As dangling bond (backed by one As, one Ga and one In) with added H near the interface of Al2O3 on As-terminated In0.5Ga0.5As(001), 0.9 Å into the In0.5Ga0.5As from its upper (001) interface with Al2O3, arsenic-terminated (interface 1) by r²SCAN (remark: one site in one model; this method missed its lab check) → bond length As-H (q = 0) 1.516 Å, ωe of the As-H stretch, charge state 0 2152 cm^-1, anharmonic ν̃(As–H) stretch, charge state 0 2075 cm^-1, harmonic ν̃(As–D) for defect charge 0 1532 cm^-1, anharmonic As–D stretching-mode wavenumber (q = 0) 1493 cm^-1